r2SCAN meta-GGA gives BaPbHfZrO6 (Cm) (remark: doubtful) a directional harmonic mean hole mass ⟨1/m_h*⟩⁻¹ of 1.157 m_e.

rev-vdW-DF2 predicts that monoclinic PtHf2Se4TeS (Cm, #8) (remark: doubtful: the gap is so narrow that the bands may be inverted) has a directional harmonic mean hole mass ⟨1/m_h*⟩⁻¹ of 0.209 m_e.

GGA-PBEsol gives Ca2WSeO8 (P2/c) a directional harmonic mean hole mass ⟨1/m_h*⟩⁻¹ of 2.274 m_e.

rev-vdW-DF2 gives monoclinic GeBiSbTe4 (P21/m, #11) a directional harmonic mean hole mass ⟨1/m_h*⟩⁻¹ of 0.073 m_e and a GeBi2Te4–GeSb2Te4 mixing energy (R-3m endmembers as reference) of 0.503 meV atom⁻¹.

DFT-LDA predicts that monoclinic CaCdV2O7 (calcium cadmium vanadium oxide) (C2, #5) (remark: doubtful) has a directional harmonic mean hole mass ⟨1/m_h*⟩⁻¹ of 3.155 m_e.

HSEsol gives monoclinic Y2La4C3Se3 (C2/m, #12) a directional harmonic mean hole mass ⟨1/m_h*⟩⁻¹ of 0.346 m_e.

SOGGA gives orthorhombic Sn2SiN4 (Imma, #74) a directional harmonic mean hole mass ⟨1/m_h*⟩⁻¹ of 0.923 m_e, a highest zone-center phonon frequency of the computed cell of 801.7 cm^-1 and a Si3N4–Sn3N4 mixing energy (Fd-3m endmembers as reference) of 114.4 meV atom⁻¹.

vdW-DF2 predicts that tetragonal Zn5SeTe4 (I-4m2, #119) has a directional harmonic mean hole mass ⟨1/m_h*⟩⁻¹ of 0.160 m_e.

TM gives orthorhombic Ga3Ir3TiHf2Ca3 (Imm2, #44) a directional harmonic mean hole mass ⟨1/m_h*⟩⁻¹ of 0.726 m_e.

HSE06 hybrid DFT gives monoclinic Zn2Cu4SiGeS8 (C2, #5) a directional harmonic mean hole mass ⟨1/m_h*⟩⁻¹ of 0.597 m_e.

GGA-PBEsol gives Pb4MgSe5 (I4) a directional harmonic mean hole mass ⟨1/m_h*⟩⁻¹ of 0.201 m_e.

AK13 predicts that monoclinic Ca4BaTeSe4 (C2/m, #12) has a directional harmonic mean hole mass ⟨1/m_h*⟩⁻¹ of 0.677 m_e.

SCAN+rVV10 gives monoclinic Cr2AsPS8 (Cm, #8) a directional harmonic mean hole mass ⟨1/m_h*⟩⁻¹ of 1.204 m_e and a highest spin moment of any atom of 2.907 μB.

HSE06 hybrid DFT gives triclinic GaAl3Zn4Ag4Te12 (P1, #1) (remark: doubtful) a directional harmonic mean hole mass ⟨1/m_h*⟩⁻¹ of 0.615 m_e.

HSE06 hybrid DFT predicts that trigonal Mg2MnI6 (magnesium manganese iodide) (P-31m, #162) (remark: doubtful) has a directional harmonic mean hole mass ⟨1/m_h*⟩⁻¹ of 1.164 m_e.

r²SCAN+rVV10 gives orthorhombic SrGeOSe2 (P212121, #19) a directional harmonic mean hole mass ⟨1/m_h*⟩⁻¹ of 0.734 m_e.

HSE06 hybrid DFT predicts that monoclinic MgSnZn2O4 (magnesium tin zinc oxide) (Cm, #8) (remark: doubtful) has a directional harmonic mean hole mass ⟨1/m_h*⟩⁻¹ of 2.087 m_e.

HSE12s gives orthorhombic BeZnS2 (beryllium zinc sulfide) (Pmn21, #31) (remark: doubtful) a directional harmonic mean hole mass ⟨1/m_h*⟩⁻¹ of 0.540 m_e.

r2SCAN meta-GGA predicts that monoclinic ZrLi2Na2S2O2 (C2/m, #12) has a directional harmonic mean hole mass ⟨1/m_h*⟩⁻¹ of 0.670 m_e.

r2SCAN meta-GGA predicts that anti-K2NiF4-type Ca4As2O has a directional harmonic mean hole mass ⟨1/m_h*⟩⁻¹ of 0.504 m_e.

BEEF-vdW gives monoclinic MgAgCl3 (magnesium silver chloride) (P21/m, #11) (remark: doubtful) a directional harmonic mean hole mass ⟨1/m_h*⟩⁻¹ of 2.020 m_e.

HSE06 hybrid DFT predicts that Cs2K2Mg4Sb3As (I4mm) has a directional harmonic mean hole mass ⟨1/m_h*⟩⁻¹ of 0.518 m_e, an isotropic shear modulus μ (Hill approximation) of 12.24 GPa, a Hill-averaged Young's modulus of 30.04 GPa, a CsKMg2Sb2–CsKMg2As2 mixing energy (P4mm endmembers as reference) of 10.13 meV atom⁻¹, a Poisson's ratio (Voigt–Reuss–Hill average) of 0.228 and a speed of sound (longitudinal, polycrystalline) of 3.096 km/s.

r²SCAN+SOC gives monoclinic Zn3HgSSe3 (Cm, #8) a directional harmonic mean hole mass ⟨1/m_h*⟩⁻¹ of 0.232 m_e.

GGA-PBEsol gives orthorhombic Ca4SiGeO8 (Cmmm, #65) (remark: doubtful) a directional harmonic mean hole mass ⟨1/m_h*⟩⁻¹ of 1.264 m_e.